optB88-vdW run on MnFeCo3Pt3 intermetallic (space group P4mm, #99) finished: DOS near EF (about ±0.2 eV) = 1.145 states/eV per atom, spin polarisation near the Fermi level = -4.66 %, maximum site-projected spin moment = 2.914 μB
DFT-r2SCAN run on MgRh6Pt (space group C2/m) finished: DOS near EF (about ±0.2 eV) = 1.118 states/eV per atom
MS2 run on Cd2Hg3S3Se2 (space group R-3m, #166) finished: DOS near EF (about ±0.2 eV) = 0.350 states/eV per atom
DFT-PBEsol run on CaRhCoP2 (space group I-4m2), at 16 GPa finished: DOS near EF (about ±0.2 eV) = 0.596 states/eV per atom, maximum site-projected spin moment = 0.000 μB